DFT results

Ni3Sb2 (space group Ibam), (001) biaxial strain, ε_∥ = +2%, ε_⊥ = 0
functional: r2SCAN+SOC
electronic density of states near the Fermi level (within about 0.2 eV): 0.455 states/eV per atom

Ni3Si4 (space group C2/m), -1.2% (010) biaxial strain
functional: PBEsol
average volume per atom: 12 Å3/atom

CH3Cl (space group P21/c), 4 GPa
functional: rev-vdW-DF2
remark: without LO-TO splitting
highest-frequency Γ mode without LO–TO splitting: 3141 cm⁻¹

CoFe6Ge (space group P4/mmm)
functional: r²SCAN
remark: doubtful: it includes the strain energy of another functional's geometry
E_form: -0.1 eV per atom

Cu7Ni (space group Fm-3m)
functional: PBEsol
electronic density of states near the Fermi level (within about 0.4 eV): 0.387 states/eV per atom

Fe3B2 (space group P4/mbm), 1.5 GPa
functional: PET-OMat-S (machine-learned potential)
average volume per atom: 9 Å3/atom

RuOsNa2F12 (space group C2)
functional: PBEsol
average volume per atom: 15 Å3/atom

Pt2La8Se2TeS3 (space group C2/m), -0.75% (100) biaxial strain
functional: PET-OMAD-S (machine-learned potential)
average volume per atom: 27 Å3/atom

Al2NiSe4 (space group C2/m)
functional: LDA
remark: not the ground state; doubtful
electronic density of states near the Fermi level (within about 0.2 eV): 0.476 states/eV per atom

LaCuAg3Si2 (space group Amm2), +1.5% biaxial strain in the (001) plane
functional: vdW-DF2
electronic density of states near the Fermi level (within about 0.2 eV): 0.353 states/eV per atom

Ta2VAlO8 (space group I-4)
functional: PBEsol
average volume per atom: 10 Å3/atom

stannite Cu2CdGeSe4 (space group I-42m), -4.5% biaxial strain in the (100) plane
functional: PBEsol+D3(BJ)
energy relative to the unstrained structure: 16.39 meV per atom
average in-plane normal stress (+ tensile, − compressive): -2.441 GPa

WPbF6 (space group I4/m)
functional: r²SCAN
electronic density of states near the Fermi level (within about 0.2 eV): 1.953 states/eV per atom

Ga2Co2Ir2TiHf (space group P-4m2), constrained to the HfMnIr2Co2Ga2 lattice
functional: PBEsol
magnetic moment: 0.2 μ_B/atom

Zn2MoO5 (space group C2)
functional: HSE06
calculated band gap: 3.2 eV

CdGe2 (space group R-3m)
functional: PBEsol
θ_D from elastic constants: 197.5 K